Fr2CuBr5 in P4/mmm, #123 by PBEsol => bulk modulus B_0 12 GPa
CaSrF2 in R-3m, #166 by LDA => bulk modulus B_0 55 GPa